First-principles data

otherwise Cl-covered Si(001)-2×1, reaction Si2H6(g) → SiH3* + SiH3* (dissociative adsorption) at the two atoms of one dimer (bare Si and bare Si), 2.36 nm² cell by HSE06-D3(BJ)//r2SCAN+rVV10 with a ωB97M-V cluster correction (remark: r2SCAN+rVV10 missed its lab check on barriers) → activation energy from the adsorbed state 0.45 eV, TS energy vs. separated reactants -0.31 eV, energy barrier of the reverse step 2.48 eV, effective energy barrier (largest climb from any state to any later state on the path) 0.45 eV
silanol-terminated SiO₂(101) in the α-cristobalite structure, α_OH = 4.9 OH/nm² (single silanols only), reaction O-H* + Si(nPr)Cl3 → O-SiCl3* + C3H8 (first ligand exchange), surface cell area 1.63 nm² by ωB97M-V//r2SCAN+rVV10 (remark: r2SCAN+rVV10 missed its lab check on barriers) → activation energy from the adsorbed state 2.11 eV, TS energy vs. separated reactants 1.48 eV, activation energy of the reverse reaction starting from the adsorbed products 3.08 eV, overall energy barrier including desorption (largest rise from any state to a later one) 2.11 eV
amorphous Si3N4 with 4.3 NH2 and 4.3 NH per nm², reaction C7H5O2* + H* → PhCOOH at a full inhibitor layer of benzoic acid (bound by PhCOOH + NH2* → C7H5O2* + NH3; 4.3 per nm²), 1.16 nm² cell by HSE06-D3(BJ)//r2SCAN+rVV10 (remark: r2SCAN+rVV10 missed its lab check on layers' densities and losses; its edge-sharing tetrahedra may be unusually reactive; one patch of a glass that a learned potential made; the saddle may be that of another motion; the slab has a lower form) → activation barrier 2.50 eV
otherwise H-terminated Si(001)-(2×1), reaction BH2* + H* → BH* + H2(g) (elimination from an adsorbed fragment; the group's H leaves with the other site's H) at neighbouring atoms of two dimers in one row (Ge-BH2 and Ge-H), surface cell area 2.36 nm² by HSE06-D3(BJ)//r2SCAN+rVV10 (remark: not checked against measurements; a lower path may exist; other bonds change too; the surface rearranged as it relaxed) → activation energy 3.00 eV
amorphous InGaZnO₄ with a surface OH concentration of 6.9 per nm², reaction O-H* + TiCl4 → O-TiCl3* + HCl (first ligand exchange), surface cell area 1.16 nm² by RPBE//r2SCAN+rVV10 (remark: r2SCAN+rVV10 missed its lab check on barriers; a barrierless path may exist; one patch of a glass that a learned potential made; other bonds change too) → E_a (relative to the path's starting point) 1.12 eV, TS energy vs. separated reactants 1.29 eV, activation energy of the reverse reaction starting from the adsorbed products 0.56 eV, overall energy barrier including desorption (largest rise from any state to a later one) 1.29 eV
bare ruthenium(0001), reaction Ru(cymene)(chd) → Ru(cymene)* + chd* (Ru(cymene)(chd) = (1,3-cyclohexadiene)(p-cymene)ruthenium), 1.01 nm² surface unit cell by RPBE//r2SCAN+rVV10 (remark: r2SCAN+rVV10 missed its lab check on barriers; a higher saddle may lie on the way; crowded by its periodic images; the adsorbed molecule has a nearly broken bond) → activation barrier from the adsorbed state 0.57 eV
clean (1̄11) facet of monoclinic HfO₂, reaction MoO2Cl2 → MoO2Cl* + Cl* (dissociative adsorption), surface cell area 1.31 nm² by r2SCAN+rVV10 (remark: this method missed its lab check on barriers; no saddle was found; the barrier from the intact adsorbed state is unknown) → E_a (relative to the path's starting point) 0.00 eV
amorphous Al₂O₃ with 7.2 × 10¹⁴ F atoms/cm², etch step HBr(g) → Br (on 1 Al) + H (on 1 O) (HBr splitting its H-Br bond, starting over Al and O), 1.11 nm² supercell by HSE06-D3(BJ)//r2SCAN+rVV10 (remark: not checked against measurements; a lower path may exist; a surface atom is also pulled from its site; one patch of a glass that a learned potential made; the surface is metastable, as it has a lower form) → activation energy from the adsorbed state 0.42 eV, E_TS (relative to separated reactants) -0.26 eV
bare Mo(110), reaction MoF6 → MoF4* + F* + F* (in which further bonds part too), 1.12 nm² cell by r2SCAN+rVV10 (remark: this method missed its lab check on barriers) → activation barrier from the adsorbed state 0.01 eV, apparent activation energy relative to the separated reactants -3.38 eV